Computed values

formula  space group  case  theory  remark  result
B1 magnesium oxide  -  complex formed by a B dopant on a Mg site and a N dopant on an O site (B_Mg–N_O), charge 0, atom: B with 1 N at 1.41 Å, 2 O at 1.47 Å and 3 Mg at 2.35 to 2.45 Å, part of the defect  HSE06 ΔSCF on r2SCAN geometries  such values missed their lab check, which had only other elements  B 1s core-level shift with respect to B_Mg in the +1 charge state -1.97 eV
zinc-blende InP  F-43m  B on In's site next to interstitial H, charge +1, atom: B with 3 P at 1.96 Å, part of the defect  HSE06 ΔSCF on r2SCAN geometries  such values missed their lab check, which had only other elements; one k-point can split like atoms by about 0.3 eV  B 1s core-level shift with respect to B_In in the 0 charge state 0.19 eV
diamond-cubic germanium  Fd-3m  complex formed by a substitutional B impurity and a substitutional Bi impurity (B_Ge–Bi_Ge), at the measured lattice, charge 0, atom: B with 3 Ge at 2.13 Å and 1 Bi at 2.41 Å, part of the defect  HSE06 ΔSCF on r2SCAN geometries  such values missed their lab check, which had only other elements; one k-point can split like atoms by about 0.3 eV  B 1s core-level shift with respect to B_Ge in the -1 charge state 0.44 eV